Computed values

Within r²SCAN+rVV10, BaSrBi (space group F-43m) is found to have an imaginary part of the dielectric constant due to interband transitions at 0.5 eV of 0.65, an imaginary part of the dielectric constant due to interband transitions at 0.75 eV of 0.23, an imaginary part of the dielectric constant due to interband transitions at 1 eV of 0.78, an imaginary part of the dielectric constant due to interband transitions at 1.25 eV of 4.4, an imaginary part of the dielectric constant due to interband transitions at 1.5 eV of 3.6 and an imaginary part of the dielectric constant due to interband transitions at 2 eV of 2.6.
Within r2SCAN meta-GGA, Ca2YGa6 (space group P6/mmm) is found to have an imaginary part of the dielectric constant due to interband transitions at 0.5 eV of 35, an imaginary part of the dielectric constant due to interband transitions at 0.75 eV of 18, an imaginary part of the dielectric constant due to interband transitions at 1 eV of 15, an imaginary part of the dielectric constant due to interband transitions at 1.25 eV of 18, an imaginary part of the dielectric constant due to interband transitions at 1.5 eV of 22 and an imaginary part of the dielectric constant due to interband transitions at 2 eV of 20.
Sr2MgRh2 (space group P4/mbm) was studied in r2SCAN meta-GGA, where its imaginary part of the dielectric constant due to interband transitions at 3 eV equals 11 and its imaginary part of the dielectric constant due to interband transitions at 5 eV equals 3.6.
Within r²SCAN+rVV10, PdTeS (space group P3m1) is found to have an imaginary part of the dielectric constant due to interband transitions at 3 eV of 8.4 and an imaginary part of the dielectric constant due to interband transitions at 5 eV of 2.5.
Within r2SCAN meta-GGA, NiRuAl2 (space group P4/mmm) is found to have an imaginary part of the dielectric constant due to interband transitions at 0.5 eV of 12, an imaginary part of the dielectric constant due to interband transitions at 0.75 eV of 17, an imaginary part of the dielectric constant due to interband transitions at 1 eV of 19, an imaginary part of the dielectric constant due to interband transitions at 1.25 eV of 19, an imaginary part of the dielectric constant due to interband transitions at 1.5 eV of 22 and an imaginary part of the dielectric constant due to interband transitions at 2 eV of 22.
BaSr5Au6 (space group Cmmm) was studied in r2SCAN meta-GGA, where its imaginary part of the dielectric constant due to interband transitions at 0.5 eV equals 24, its imaginary part of the dielectric constant due to interband transitions at 0.75 eV equals 8.4, its imaginary part of the dielectric constant due to interband transitions at 1 eV equals 6.2, its imaginary part of the dielectric constant due to interband transitions at 1.25 eV equals 5.6, its imaginary part of the dielectric constant due to interband transitions at 1.5 eV equals 5.4 and its imaginary part of the dielectric constant due to interband transitions at 2 eV equals 5.1.
Within r2SCAN meta-GGA, Rh4Ir3Zn (space group C2/m) is found to have an imaginary part of the dielectric constant due to interband transitions at 3 eV of 18 and an imaginary part of the dielectric constant due to interband transitions at 5 eV of 5.7.
Within r2SCAN meta-GGA, L12 ThRh3 is found to have an imaginary part of the dielectric constant due to interband transitions at 0.5 eV of 17, an imaginary part of the dielectric constant due to interband transitions at 0.75 eV of 42, an imaginary part of the dielectric constant due to interband transitions at 1 eV of 33, an imaginary part of the dielectric constant due to interband transitions at 1.25 eV of 36, an imaginary part of the dielectric constant due to interband transitions at 1.5 eV of 52 and an imaginary part of the dielectric constant due to interband transitions at 2 eV of 16.
Within r2SCAN meta-GGA, WPt6Cu5 (space group Cmmm) is found to have an imaginary part of the dielectric constant due to interband transitions at 3 eV of 18 and an imaginary part of the dielectric constant due to interband transitions at 5 eV of 6.5.
Within r2SCAN meta-GGA, Y2Rh5InAl2 (space group P4/mbm) is found to have an imaginary part of the dielectric constant due to interband transitions at 0.5 eV of 38, an imaginary part of the dielectric constant due to interband transitions at 0.75 eV of 25, an imaginary part of the dielectric constant due to interband transitions at 1 eV of 33, an imaginary part of the dielectric constant due to interband transitions at 1.25 eV of 31, an imaginary part of the dielectric constant due to interband transitions at 1.5 eV of 28 and an imaginary part of the dielectric constant due to interband transitions at 2 eV of 18.
Within r2SCAN meta-GGA, Zr2Ir2Ga (space group Immm) is found to have an imaginary part of the dielectric constant due to interband transitions at 0.5 eV of 47, an imaginary part of the dielectric constant due to interband transitions at 0.75 eV of 48, an imaginary part of the dielectric constant due to interband transitions at 1 eV of 34, an imaginary part of the dielectric constant due to interband transitions at 1.25 eV of 29, an imaginary part of the dielectric constant due to interband transitions at 1.5 eV of 21 and an imaginary part of the dielectric constant due to interband transitions at 2 eV of 12.
La5Zn2Ga5 (space group C2/m) was studied in r2SCAN meta-GGA, where its imaginary part of the dielectric constant due to interband transitions at 0.5 eV equals 73, its imaginary part of the dielectric constant due to interband transitions at 0.75 eV equals 57, its imaginary part of the dielectric constant due to interband transitions at 1 eV equals 34, its imaginary part of the dielectric constant due to interband transitions at 1.25 eV equals 24, its imaginary part of the dielectric constant due to interband transitions at 1.5 eV equals 23 and its imaginary part of the dielectric constant due to interband transitions at 2 eV equals 19.
Fe6GaAl (space group P4/mmm) was studied in r2SCAN meta-GGA, where its imaginary part of the dielectric constant due to interband transitions at 0.5 eV equals 33, its imaginary part of the dielectric constant due to interband transitions at 0.75 eV equals 52, its imaginary part of the dielectric constant due to interband transitions at 1 eV equals 53, its imaginary part of the dielectric constant due to interband transitions at 1.25 eV equals 47, its imaginary part of the dielectric constant due to interband transitions at 1.5 eV equals 45 and its imaginary part of the dielectric constant due to interband transitions at 2 eV equals 25.
Y3MgN (space group R-3c) was studied in r2SCAN meta-GGA, where its imaginary part of the dielectric constant due to interband transitions at 3 eV equals 11 and its imaginary part of the dielectric constant due to interband transitions at 5 eV equals 4.3.
BaMg2Ga (space group Cmcm) was studied in r2SCAN meta-GGA, where its imaginary part of the dielectric constant due to interband transitions at 3 eV equals 8.5 and its imaginary part of the dielectric constant due to interband transitions at 5 eV equals 3.5.
SrAg4Ga2 (space group Cmmm) was studied in r2SCAN meta-GGA, where its imaginary part of the dielectric constant due to interband transitions at 0.5 eV equals 35, its imaginary part of the dielectric constant due to interband transitions at 0.75 eV equals 38, its imaginary part of the dielectric constant due to interband transitions at 1 eV equals 35, its imaginary part of the dielectric constant due to interband transitions at 1.25 eV equals 21, its imaginary part of the dielectric constant due to interband transitions at 1.5 eV equals 19 and its imaginary part of the dielectric constant due to interband transitions at 2 eV equals 11.